Simulation summary

Formula; Symmetry; Case; Functional; Result
PdPt3W2; Pmm2; -; HISS; density of states within about 0.4 eV of the Fermi energy 0.392 states/eV per atom
Ti2Pd2Ag; P4/mbm; -; HISS; calculated electronic band gap 0.00 eV
Ga3K; F222; Ge_Ga (4-fold site), 1 out of 18; r2SCAN meta-GGA; "unit cell dimension a 8.721 Å; b lattice parameter 8.896 Å; lattice parameter c 14.73 Å; ⟨d⟩ from the doped site to its 4 NNs 2.498 Å; lattice volume change on a per-atom basis -0.068 %"
As2GeTe4; R-3m; Na_Ge, 1 out of 4; HSE06 hybrid DFT; "calculated maximum gap around the Fermi energy 0.667 eV; calculated electronic gap between occupied and empty levels 0.000 eV"